- β-silicon nitride, nitrogen–silicon divacancy, at the N site with 3 Si neighbors (average distance 1.73 Å), spin moment 3 μB in the +2 charge state and 2 μB in the +1 charge state: HSE06 (remark: the same atoms are lower as another defect; the spin is unsure; a real capture probably passes through an excited state; such barriers missed their lab check, and real ones can be far lower) classical barrier to hole trapping by the defect in charge state +1, from configuration-coordinate curves 0.05 eV, non-radiative hole-capture barrier by Marcus theory, starting from charge state +1 0.04 eV
- monoclinic hafnia, substitutional Au impurity at the Hf site, total magnetization (μB): 1 for q = 0, 0 for q = -1: r2SCAN (remark: one charge is never the lowest (negative U); such barriers missed their lab check, and real ones can be far lower) classical barrier for electron capture at charge state 0 (configuration-coordinate diagram) 1.51 eV
- gallium nitride, interstitial H atom, total magnetization (μB): 1 for q = 0, 0 for q = -1: DD-r2SCAN (remark: one charge is never the lowest (negative U); such barriers missed their lab check, and real ones can be far lower) classical barrier for electron capture at charge state 0 (configuration-coordinate diagram) 0.02 eV, Marcus barrier for electron capture in charge state 0 0.04 eV, classical barrier to hole trapping by the defect in charge state -1, from configuration-coordinate curves 0.92 eV, non-radiative hole-capture barrier by Marcus theory, starting from charge state -1 0.36 eV
- 4H-silicon carbide (P63mc), Si interstitial, total magnetization (μB): 1 for q = +1, 0 for q = 0: r2SCAN (remark: a lower state was found; one charge is never the lowest (negative U); from an extrapolated curve; such barriers missed their lab check, and real ones can be far lower) classical barrier to hole trapping by the defect in charge state 0, from configuration-coordinate curves 0.89 eV
- IGZO (P2/m), substitutional N impurity at the O site, ordered cation arrangement, at the O site with 2 Ga and 2 Zn nearest neighbours, mean distance 1.99 Å, net magnetization 2 μB in charge state +1 and 1 μB in charge state 0, metastable structure in charge state 0: DD-r2SCAN (remark: one charge is never the lowest (negative U); such barriers missed their lab check, and real ones can be far lower) classical barrier for electron capture at charge state +1 (configuration-coordinate diagram) 0.65 eV, Marcus barrier for electron capture in charge state +1 0.90 eV, classical barrier to hole trapping by the defect in charge state 0, from configuration-coordinate curves 0.11 eV, non-radiative hole-capture barrier by Marcus theory, starting from charge state 0 0.06 eV